DFT results

Calculations on the reaction H2O(g) → OH* + H* (dissociative adsorption) at neighbouring atoms of two dimers in one row (bare Si and bare Si) on otherwise hydrogen-covered silicon (001)-(2×1) surface (2.36 nm² cell) with r2SCAN+rVV10 yield a ΔZPE‡ (transition state minus adsorbed state) of -0.12 eV, a difference in zero-point energy between the transition state and the separated reactants of -0.04 eV, a ΔZPE_ads before reaction of 0.08 eV and a change in zero-point energy from the separated reactants to the product of 0.01 eV. Calculations on the etch step (*Ge)GeCl3 + *Ge-Cl → *Ge-*Ge + GeCl4(g), where the two that stay were already bonded before the step (GeCl4 leaving, with a neighbour's Cl; once the site has reacted with 2 HCl) on Ge(100) 2×1 with both atoms of every dimer bearing one Cl (1.28 nm² cell) with r2SCAN+rVV10 (remark: includes the strain of a crowded layer) yield a zero-point correction to the activation barrier of -0.03 eV and a ZPVE correction to the reaction energy to the isolated products of -0.04 eV. With r2SCAN+rVV10, we obtain for the reaction O-SiH2(NEt2)* + H → O-SiH2(NEtCHMe)* + H2 (hydrogen abstraction by a radical; following O-H* + SiH2(NEt2)2 → O-SiH2(NEt2)* + HNEt2; the grafted Si is bonded to one O of the surface) on (101) face of α-cristobalite (SiO2) bearing 4.9 single silanols (≡Si–OH) per square nanometre (1.63 nm² cell) a zero-point correction to the barrier height measured from the adsorbed reactants of -0.08 eV, a zero-point vibrational energy (ZPVE) correction to the transition state energy with respect to the isolated reactants of -0.06 eV and a zero-point vibrational energy (ZPVE) correction to the energy of reaction, from separated reactants to separated products of -0.11 eV. Calculations on the reaction CH3(g) + H* → CH4(g) (abstraction by a radical) at a surface N adatom on 2×2-reconstructed GaN(0001) surface with N adatoms and H coverage (1.05 nm² cell) with r2SCAN+rVV10 (remark: an electron probably moves on adsorption; the surface has already gained unpaired spins) yield a ΔZPE‡ (transition state minus adsorbed state) of -0.15 eV and a ΔZPE_ads before reaction of 0.12 eV. With r2SCAN+rVV10, we obtain for the reaction H* + H* → H2(g) (recombinative desorption; both atoms leave one Ge atom) with both atoms from the first of two neighbouring top atoms that aren't dimerised (GeH-H and GeH-H) on H-covered Si(001)-2×1, with its top layer of Ge (2.36 nm² cell) a zero-point correction to the activation barrier of -0.11 eV and a zero-point correction to ΔE_rxn, to the separated products of -0.14 eV. Calculations on the ligand transfer F* + Ga(CH3)3 → CH3* + GaF(CH3)2, which hands CH3 to a top Zn atom (originally bonded to 4 F and 1 O) on surface-fluorinated wurtzite ZnO(10-10), θ(F) = 11.9 nm⁻² (1.34 nm² cell) with r2SCAN+rVV10 (remark: the surface is metastable, as it has a lower form) yield a zero-point energy correction to the activation barrier, relative to the adsorbed state of -0.01 eV, a ΔZPE‡ (separated reactants → TS) of 0.00 eV, a zero-point energy correction to the pre-reaction adsorption energy of 0.01 eV and a change in zero-point energy from the separated reactants to the separated products of 0.00 eV. With r2SCAN+rVV10, we obtain for the reaction NH3(g) → NH2* + H* (dissociative adsorption; NH2 goes to the Al atom and H to the N atom) at two bonded surface atoms (bare Al and bare N) on clean (10-10)-oriented AlN surface (1.23 nm² cell) a ΔZPE‡ (transition state minus adsorbed state) of -0.15 eV, a difference in zero-point energy between the transition state and the separated reactants of -0.03 eV, a ΔZPE_ads before reaction of 0.12 eV and a change in zero-point energy from the separated reactants to the product of 0.06 eV. Calculations on the reaction O-H* + Ir(acac)3 → O-Ir(acac)2* + Hacac (first ligand exchange) on hydroxylated α-Al2O3(0001) with 15.3 bridging OH/nm² (1.37 nm² cell) with r2SCAN+rVV10 (remark: crowded by its periodic images) yield a ΔZPE‡ (transition state minus adsorbed state) of -0.02 eV. With r2SCAN+rVV10, we obtain for the reaction N-H* + N-SiH2I* → (N)2SiH2* + HI (later ligand exchange; following N-H* + SiH2I2 → N-SiH2I* + HI; the grafted Si is bonded to one NH of the surface) on β-Si3N4(0001) with 6.0 NH2 and 6.0 NH per nm² (1.50 nm² cell) a zero-point correction to the activation barrier of 0.03 eV and a zero-point correction to ΔE_rxn, to the separated products of -0.14 eV. With r2SCAN+rVV10, we obtain for the reaction MoO2Cl2 → MoO2Cl* + Cl* (dissociative adsorption) on GaAs(110) surface without adsorbates (1.35 nm² cell) a ΔZPE‡ (transition state minus adsorbed state) of 0.00 eV, a difference in zero-point energy between the transition state and the separated reactants of 0.01 eV, a ΔZPE_ads before reaction of 0.01 eV and a change in zero-point energy from the separated reactants to the product of 0.01 eV. Calculations on the reaction OH* + CF3COOH → O2CCF3* + H2O (surface group's replacement) on hydroxylated anatase TiO2(001) with 4.7 terminal OH/nm² (1.28 nm² cell) with r2SCAN+rVV10 (remark: the saddle covers only a later part of the step) yield a ΔZPE‡ (transition state minus adsorbed state) of 0.01 eV and a difference in zero-point energy between the transition state and the separated reactants of 0.02 eV. Calculations on the reaction Br* + H* → HBr(g) (recombinative desorption) at an atom of a step's edge and a top atom bonded to it (Si-Br and C-H) on 4H-SiC(000-1) with bilayer-height steps and H termination away from the reaction site (2.62 nm² cell) with r2SCAN+rVV10 (remark: the saddle may be that of another motion) yield a zero-point correction to the activation barrier of -0.15 eV. With r2SCAN+rVV10, we obtain for the reaction H* + H* → H2(g) (recombinative desorption) at neighbouring atoms of two dimers in one row (Si-H and Si-H) on H-covered Si0.75Ge0.25(001)-2×1, strained to the lattice of Si (−1.0%) (2.36 nm² cell) (remark: one random arrangement of the alloy) a zero-point correction to the activation barrier of -0.10 eV and a zero-point correction to ΔE_rxn, to the separated products of -0.16 eV. Calculations on the reaction Si (adatom) + Al (top layer) → Si (top layer) + Al (adatom) (an adatom's exchange into the top layer) on clean (11-20)-oriented AlN surface (1.07 nm² cell) with r2SCAN+rVV10 (remark: its electronic state is in doubt) yield a zero-point correction to the activation barrier of -0.04 eV. With r2SCAN+rVV10, we obtain for the reaction O-HfCl3* + H2O → O-HfCl2(OH)* + HCl (co-reactant's ligand exchange; following O-H* + HfCl4 → O-HfCl3* + HCl; the grafted Hf is bonded to one O and one OH of the surface) on OH-covered a-HfO2 with 6.7 OH nm⁻² (1.19 nm² cell) (remark: one patch of a glass that a learned potential made) a ΔZPE‡ (transition state minus adsorbed state) of -0.05 eV, a difference in zero-point energy between the transition state and the separated reactants of 0.05 eV, a ΔZPE_ads before reaction of 0.10 eV and a zero-point correction to ΔE_rxn, from the separated reactants to the separated products of -0.09 eV.